formula	symmetry	system	functional	remark	result
gas-phase ion-pair formation e⁻ + AuMe3(PMe3) → AuMe3⁻ + PMe3⁺ + e⁻	-	-	ωB97M-V//ωB97X-D3(BJ)	not checked against measurements	0 K thermochemical limit for the reaction 8.38 eV
gaseous Rh(CO)(NH3)	-	name: ammine(carbonyl)rhodium	ωB97M-V//ωB97X-D3(BJ)	-	Rh 4d character of the excess-electron orbital in the relaxed anion 99 %; √⟨r²⟩ of the excess-electron orbital at the anion's equilibrium structure 1.1 Å
w-AlN:Gd with Gd at 25% of cation sites	-	stress-free, one quasi-random Al36Gd12N48 cell, uniform polarization reversal through the layered hexagonal structure	r²SCAN+rVV10	this method missed its lab check; real films switch at far lower fields	theoretical intrinsic coercivity from the steepest slope of the polarization-reversal path, forward 30.5 MV/cm; intrinsic coercive field from the maximum slope of the switching path, backward 27.7 MV/cm
gaseous tBu	-	name: tert-butyl radical	r²SCAN-D4//ωB97X-D3(BJ)	-	IE_ad 6.78 eV
O interstitial near the amorphous HfO2/amorphous SiO2 interface	-	1.8 Å into the amorphous HfO2 from interface 2, bonded to 4 Hf at charge +2, bonded to 2 Hf + 1 Si at charge -2	HSE	one site in one model; includes a wider rearrangement of the stack; the defect moves or rebonds away from this site; not converged with the cell's size; this method missed its lab check	effective correlation energy U_eff at charge state +1 -0.71 eV; effective correlation energy U_eff at charge state 0 1.14 eV
neutral complex [In(C6H5O7)(H2O)3] in water	-	octahedral, singlet, ligand bound by 1 alcohol O and 2 carboxyl O, protonated at carboxyl O; ligand, in any protonation state: citrate	ωB97M-V/SMD//B3LYP-D4 with no outer waters	-	HOMO level -9.616 eV; LUMO energy (may be a diffuse state) 0.185 eV; continuum solvation energy -383.9 kJ/mol; dipole moment 28.88 D
OH⁺ + WCl + 2e⁻ fragmentation channel of gas-phase WCl(OH) under electron impact	-	-	ωB97M-V//ωB97X-D3(BJ)	not checked against measurements; a ground state's spin is unsure	0 K thermochemical limit for the reaction 18.26 eV
carborundum (SiC)	P63mc	In_Si at the C-core 90° Shockley partial in the basal plane, 4H polytype, Burgers vector 1/3⟨1-100⟩, line along ⟨11-20⟩, glide plane (0001), core structure: glide set, with the double-period reconstruction, one defect per 12.3 Å of line	HSE06 on r²SCAN geometries	not checked against measurements	lowest-formation-energy charge state in the dislocation core, E_F at midgap -1 e; ground-state charge of the defect in bulk material away from the dislocation, E_F at the middle of the band gap -1 e; (0/-1) transition level above the bulk valence band maximum for the defect at the dislocation core 0.70 eV; ε(0/-1) − E_VBM in the bulk 0.37 eV
Hf0.5Zr0.5O2 in the polar orthorhombic Pca2_1 structure with Y replacing 6.25% and Ge replacing 3.12% of the cations, charge-balanced by vacancies on 1.56% of the O sites	-	stress-free, one quasi-random Zr15Hf14Y2GeO63 cell, uniform polarization reversal with the polar and spacer layers swapping roles	GGA-PBEsol	the same calculation in r2SCAN+rVV10 missed its lab check; real films switch at far lower fields	theoretical intrinsic coercivity from the steepest slope of the polarization-reversal path, forward 8.2 MV/cm; intrinsic coercive field from the maximum slope of the switching path, backward 6.9 MV/cm
PCl3 adsorbed on a bare TiN(100) slab	-	coverage 0.86 per nm², reacted: split into PCl2 (on Ti) and Cl (on Ti), 1 P-Cl bond opened	vdW-DF2	-	shortest Cl-Ti bond length between adsorbate and surface 2.39 Å
non-crystalline RuO2 skin on Ru(0001) carrying 3.8 OH groups per nm² (native oxide of ruthenium, modelled)	-	inhibitor layer of butanethiol (bound by BuSH + OH* → C4H9S* + H2O), 1.57 nm² cell, 0.6 molecules per nm²	r²SCAN+rVV10	one patch of a glass that a learned potential made; sensitive to the site	work function (WF) 5.19 eV
amorphous phase of In-Ga-Zn-O with 2:2:1 cation stoichiometry	-	Ga atom (neighbours O at 1.84, 1.86, 1.88, 2.00 and 2.24 Å; nearest metal In at 2.83 Å), defect-free, quenched sample 1	r²SCAN	not checked against measurements; a learned potential made the glass	initial-state Ga 1s core-level binding energy shift relative to the Ga average in the defect-free film -0.04 eV